Q: What does LDA on r²SCAN+rVV10 geometries give for an isolated slab with 6 metal-atom layers built from bulk ferroelectric Pca21 ZrO$_{2}$ in the (001) orientation (hafnium substituted for zirconium in the surface cation layer on the negative polar side, 1 per 53 Å² (1×2) cell, each cell with 2 OH⁻ added on the positive side and 2 H⁺ on the negative, polar axis along c) (remark: not checked against measurements)?
A: The solution energy (taking up monoclinic HfO2 and giving off monoclinic ZrO2) is 0.047 eV per Hf.